Simulation summary

At the r²SCAN+rVV10 level, the band of the O-H stretch of OH bonded to two Al (the higher in wavenumber of 2 such; 3 modes per cell) at the reacting site before the step O-H* + MoCl5 → O-MoCl4* + HCl on hydroxyl-covered (0001) face of alpha-Al2O3 with 15.3 bridged OH groups/nm² (1.4 nm² cell) shows a mean bond length ⟨r⟩ of the stretching bonds of 0.957 Å and a Cartesian interatomic force constant along the bond of 51.0 eV/Å².

At the ωB97X-D3(BJ) level, gaseous CoCl(tmeda) (name: chloro(tetramethylethylenediamine)cobalt) shows a cobalt–chlorine distance of 2.166 Å, a shortest centre–ligand Co–N bond distance of 2.106 Å, a longest Co–N distance from the central atom to a ligand of 2.192 Å, a min ∠Cl-Co-N of 112 deg, a largest Cl–Co–N bond angle of 163 deg and an angle subtended at Co by two N atoms of 83 deg.

At the PBEsol on rescaled r²SCAN geometries level, interstitial P in NiAl (Pm-3m) (most stable site, P taken from P2 gas) (remark: not checked against measurements) shows a solution energy without ZPE correction of 2.70 eV and a solution energy E_sol with r²SCAN ZPE of 2.75 eV.

According to CCSD(T) with measured sublimation enthalpies, the reaction Ru(CH2CHCHCH2)(PhEt)(g) + 16 O2(g) → Ru(s) + 12 CO2(g) + 8 H2O(g) (PhEt: ethylbenzene) has a reaction enthalpy at 298 K of -71.55 eV.

According to LAK on r²SCAN geometries, 4H-SiC (space group P6₃mc) with 0.781% of the C atoms replaced by P (3.8×10²⁰ cm⁻³) (periodic array of neutral dopants, site beside 4 Si (quasi-cubic), at the undoped r2SCAN lattice, site symmetry 3m, no spin-orbit coupling) (remark: not checked against measurements; another form is close in energy, and other methods may prefer it) has a conduction band edge shift ΔEc on doping (lowest split level) of -0.134 eV, a spectral weight of the lowest level of the split conduction band edge of 22 %, a conduction band edge shift ΔEc on doping (second-lowest split level) of -0.026 eV, a spectral weight of the first excited sublevel of the split conduction band minimum (CBM) of 66 %, a doping-induced shift of the third-lowest sublevel of the split conduction band edge of 0.063 eV and a spectral weight of the third-lowest level into which the conduction band edge splits of 10 %.

At the r²SCAN+rVV10 level, a full inhibitor layer of methanesulfonic acid (bound by MeSO3H → CH3SO3* + ½ H2) on clean W(110) surface (1.48 nm² cell, 6.1 molecules per nm²) (remark: this method missed its lab check on layers' densities and losses) shows an average reaction energy per molecule of -2.38 eV and a re-adsorption reaction energy of the least strongly bound molecule of -1.03 eV.

At the HSE06 (relaxed in HSE06) level, oxygen vacancy in amorphous In–Ga–O (In:Ga = 1:1) (180-atom sample no. 8, Fermi level at the conduction band minimum, against ½O2) (remark: a learned potential made the glass; not checked against measurements) shows a min. E_f over sites (charge state 0) of 2.55 eV.

According to scalar-relativistic PBE0, an isolated Mg⁰–Ni⁰ atom pair (lowest electronic state found, classical scattering by the repulsive part of the potential, by centre-of-mass energy) (remark: not checked against measurements) has a diffusion cross-section Q⁽¹⁾ at E = 100 eV of 2.76 Å², a diffusion cross-section Q⁽¹⁾ at E = 300 eV of 1.64 Å², a diffusion cross-section Q⁽¹⁾ at E = 1000 eV of 0.779 Å² and a diffusion cross-section Q⁽¹⁾ at E = 3000 eV of 0.358 Å².

According to ωB97X-D3(BJ), gaseous HfCl2(NMe2) (name: dichloro(dimethylamido)hafnium) has a Hf–Cl distance (center to ligand) of 2.355 Å, a hafnium–nitrogen distance of 1.992 Å, an angle subtended at Hf by two Cl atoms of 128 deg and a bond angle ∠(Cl–Hf–N) of 116 deg.

According to HSE06-D3//r²SCAN+rVV10, RuCp2 adsorbed on bare Ge(100), with buckled dimers (p(2×2)) (coverage 0.78 per nm², intact) (remark: the same calculation in r2SCAN+rVV10 missed its lab check; partly dissociated, with a bond stretched by over 18%) has an electronic adsorption energy ΔE_ads, exothermic negative of -1.30 eV.

According to transition-state theory on r²SCAN+rVV10 (no better than guessing on published processes), the initial uptake of tetrakis(dimethylamido)molybdenum after the inhibitor acetic acid (100 Pa; a full layer wherever it stays) on clean Mo(110) vs. a-Si3N4 bearing 4.3 NH2/nm² and 4.3 NH/nm² (precursor at 10 Pa) (remark: this method missed its lab check on sticking probabilities; first steps on ideal surfaces, not a film's selectivity; one patch of a glass that a learned potential made; the reference surface relaxed to a lower form; the slab has a lower form; this approach missed its lab check on selectivity; uptake on Si3N4 may be too low) has a log10(R_Mo(110)/R_Si3N4) for uptake at 150 °C of 11.1.

At the binary-encounter-Bethe (BEB) theory on Hartree-Fock orbitals with an ωB97M-V threshold level, gaseous Al(iBu)Cl2 (name: dichloro(isobutyl)aluminium) (remark: not checked against measurements) shows a total electron-impact ionization cross section at 12 eV of 0.230 Å², a total electron-impact ionization cross section at 15 eV of 1.84 Å², a total electron-impact ionization cross section at 20 eV of 6.36 Å², a total electron-impact ionization cross section at 30 eV of 12.7 Å², a total electron-impact ionization cross section at 50 eV of 17.9 Å² and a total electron-impact ionization cross section at 70 eV of 18.9 Å².

At the r²SCAN level, an O atom (neighbours In at 2.09 Å (which has 5 O), In at 2.19 Å (6 O), In at 2.27 Å (5 O), In at 2.27 Å (5 O); 2.54 Å from the defect) at an O vacancy (charge +1; the missing O was bonded to 3 In and 1 Zn; nearest metals In at 2.1 Å, In at 2.3 Å, Zn at 2.6 Å, In at 2.7 Å and Zn at 2.9 Å) in amorphous 3:1:1 indium-gallium-zinc oxide (remark: not checked against measurements; a learned potential made the glass; it may ionize in a larger cell; this form is never the stable one in HSE06) shows a ¹⁷O isotropic hfcc of -54.2 MHz, a principal value of A(¹⁷O) with the smallest magnitude of -49.8 MHz, a ¹⁷O hyperfine principal value (intermediate in magnitude) of -50.5 MHz and a principal ¹⁷O HFCC (largest in magnitude) of -62.2 MHz.

At the ωB97X-D3(BJ) level, the TiF4···HN(CH3)2 reactant complex on the gas-phase protonolysis pathway to Ti(N(CH3)2)F3 + HF (singlet) shows a Ti–F separation for the bond that undergoes scission in the reaction of 1.77 Å, a Ti-F Mayer bond order (bond broken by the reaction) of 0.91, a H–N separation for the bond that undergoes scission in the reaction of 1.02 Å, a H-N Mayer bond order (bond broken by the reaction) of 0.95, a Ti-N internuclear distance for the bond formed in going from reactants to products of 2.29 Å and a Mayer bond order (MBO) of the Ti–N bond created during the reaction of 0.40.

According to ωB97M-V//ωB97X-D3(BJ), gaseous IrMeCl3⁺ (singlet, cation of: trichloro(methyl)iridium) has an Eel(S = 1) − Eel(S = 0) of 0.38 eV.

At the scalar-relativistic r²SCAN level, an isolated pair of neutral He and Sr atoms (lowest electronic state found, spin-unrestricted) shows a ⟨S²⟩(R = 2.2 Å) of 0.00, a ⟨S²⟩(R = 2.4 Å) of 0.00, a ⟨S²⟩(R = 2.6 Å) of 0.00, a ⟨S²⟩(R = 2.8 Å) of 0.00, a ⟨S²⟩(R = 3 Å) of 0.00 and a ⟨S²⟩(R = 3.25 Å) of 0.00.